formula; space group; system; theory; remark; result
Na5LiCl3Br3; P1; -; DFT-r2SCAN; -; "highest phonon frequency at q = 0 for the cell used in the calculation 317.9 cm^-1; mixing energy relative to Li2ClBr and Na2ClBr in the P-4m2 structure 3.084 meV per atom"
SnPb3STe2Se; Pm; -; PET-OMat-S (machine-learned potential); -; "highest phonon frequency at q = 0 for the cell used in the calculation 190.9 cm^-1; mixing energy relative to SnPb3STe3 and SnPb3SSe3 in the Pmm2 structure 2.850 meV per atom"
ZrSe2 (zirconium diselenide); Cmc21; -; r2SCAN+D3(BJ); -; highest phonon frequency at q = 0 for the cell used in the calculation 264.4 cm^-1
Rb2MnI4; I4/mmm; ε_biax = -2.25% in the (001) plane; DFT-PBEsol; -; "highest phonon frequency at q = 0 for the cell used in the calculation 167.3 cm^-1; largest atomic spin magnetic moment 4.300 Bohr magnetons; E_strain 3.963 meV per atom; ⟨σ∥⟩ (tension positive) -0.731 GPa"
GaSc3AlN5; P1; -; DFT-HSE06; -; "highest phonon frequency at q = 0 for the cell used in the calculation 655.5 cm^-1; mixing energy relative to GaAl4N5 and GaSc4N5 in the I-4 structure 35.77 meV per atom"
Ge2S3Se; P1; -; PET-MAD-S 1.6+D3(BJ) (machine-learned potential); doubtful: it relaxed to a cell whose proportions differ from the given one's by over 8%; highest phonon frequency at q = 0 for the cell used in the calculation 445.3 cm^-1
ScAl2F9; P-3m1; -; r2SCAN+D3(BJ)-ATM; -; "highest phonon frequency at q = 0 for the cell used in the calculation 743.0 cm^-1; mixing energy relative to AlF3 and ScF3 in the Pm-3m structure 5.183 meV per atom"
MgCuPtZn3; Amm2; -; SevenNet-l3i5 (machine-learned potential); -; "highest phonon frequency at q = 0 for the cell used in the calculation 268.6 cm^-1; mixing energy relative to MgPt2Zn3 and MgCu2Zn3 in the P6/mmm structure -24.56 meV per atom"
t-zirconium dioxide; -; -; DFT-r2SCAN; -; highest phonon frequency at q = 0 for the cell used in the calculation 702.5 cm^-1
HfIrCoIn; Imm2; -; PET-OMat-S (machine-learned potential); -; highest phonon frequency at q = 0 for the cell used in the calculation 186.4 cm^-1
Cu2InGaS4; I-4; -; DFT-r2SCAN; -; "highest phonon frequency at q = 0 for the cell used in the calculation 340.9 cm^-1; mixing energy relative to CuGaS2 and CuInS2 in the I-42d structure 3.771 meV per atom"
ZrTi2Pt3GeSi2; Cm; -; DFT-HSE06; -; "highest phonon frequency at q = 0 for the cell used in the calculation 361.8 cm^-1; mixing energy relative to Ti3Pt3GeSi2 and Zr3Pt3GeSi2 in the Imm2 structure 11.96 meV per atom"
HgCd3Te4; Pmm2; -; Stillinger-Weber (force field); -; highest phonon frequency at q = 0 for the cell used in the calculation 200.3 cm^-1
Cu2ZrSeS2; Cm; -; DFT-HSE06; -; "highest phonon frequency at q = 0 for the cell used in the calculation 364.6 cm^-1; mixing energy relative to Cu2ZrS3 and Cu2ZrSe3 in the C2/m structure 2.173 meV per atom"
SrAlGaS4; I222; -; DFT (LDA); -; "highest phonon frequency at q = 0 for the cell used in the calculation 475.4 cm^-1; mixing energy relative to SrAl2S4 and SrGa2S4 in the I422 structure 1.142 meV per atom"
Pb3STeSe; C2/m; -; DFT-r2SCAN; -; "highest phonon frequency at q = 0 for the cell used in the calculation 189.5 cm^-1; mixing energy relative to Pb3STe2 and Pb3SSe2 in the P-3m1 structure 13.96 meV per atom"
Rb5NaSOTe; P4mm; -; DFT-r2SCAN; -; "highest phonon frequency at q = 0 for the cell used in the calculation 426.6 cm^-1; mixing energy relative to Rb5NaO2Te and Rb5NaS2Te in the P4/mmm structure 4.561 meV per atom"
CoSi2; I4/mcm; -; SevenNet-l3i5 (machine-learned potential); -; highest phonon frequency at q = 0 for the cell used in the calculation 374.9 cm^-1
W2S3Te; Pm; -; HSE06+D3; -; highest phonon frequency at q = 0 for the cell used in the calculation 433.0 cm^-1
Ba2Sr4Ni2SO7; P-1; -; DFT-PBEsol; -; "highest phonon frequency at q = 0 for the cell used in the calculation 596.2 cm^-1; largest atomic spin magnetic moment 1.250 Bohr magnetons; mixing energy relative to BaSr2NiO4 and BaSr2NiS4 in the C2/c structure 51.48 meV per atom"
SrSbAs2; C2/m; -; DFT-r2SCAN; -; "highest phonon frequency at q = 0 for the cell used in the calculation 235.2 cm^-1; mixing energy relative to SrSb3 and SrAs3 in the C2/m structure 11.75 meV per atom"
Ba2SrCaSe4; Cmmm; -; PBEsol0+SOC; -; "highest phonon frequency at q = 0 for the cell used in the calculation 177.1 cm^-1; mixing energy relative to Ba3CaSe4 and Sr3CaSe4 in the Cmmm structure 33.45 meV per atom"
In2AsP; Cm; -; GFN1-xTB (tight binding); -; "highest phonon frequency at q = 0 for the cell used in the calculation 331.5 cm^-1; mixing energy relative to InP and InAs in the P63mc structure -23.73 meV per atom"
rutile vanadium dioxide; -; -; MACE-MPA-0 (machine-learned potential); -; highest phonon frequency at q = 0 for the cell used in the calculation 704.8 cm^-1
CsTlCuAgBr3Cl; P1; -; DFT-HSE06; -; "highest phonon frequency at q = 0 for the cell used in the calculation 361.0 cm^-1; mixing energy relative to CsTlCu2Br3Cl and CsTlAg2Br3Cl in the P1 structure -2.825 meV per atom"
BeZnSe2; P-4m2; -; r2SCAN+D3(BJ); -; "highest phonon frequency at q = 0 for the cell used in the calculation 522.3 cm^-1; mixing energy relative to ZnSe and BeSe in the F-43m structure 26.67 meV per atom"
CsRbKIrBr6; F-43m; -; PBE0-1/3; -; highest phonon frequency at q = 0 for the cell used in the calculation 226.9 cm^-1
chalcopyrite copper indium telluride; -; -; DFT-r2SCAN; -; highest phonon frequency at q = 0 for the cell used in the calculation 170.4 cm^-1
Al2S3 (aluminium sulfide); I41md; -; DFT-r2SCAN; -; highest phonon frequency at q = 0 for the cell used in the calculation 541.8 cm^-1
Sc2Sn2O7; C2/m; -; DFT-HSE06; -; highest phonon frequency at q = 0 for the cell used in the calculation 978.8 cm^-1
hexagonal La2O3; P-3m1; -; DFT-PBEsol; -; highest phonon frequency at q = 0 for the cell used in the calculation 527.2 cm^-1
ZrTiFeAl3; R3m; -; EAM (force field); doubtful: it relaxed to a cell whose proportions differ from the given one's by over 8%; "highest phonon frequency at q = 0 for the cell used in the calculation 438.4 cm^-1; mixing energy relative to Zr2FeAl3 and Ti2FeAl3 in the R-3m structure -16.40 meV per atom"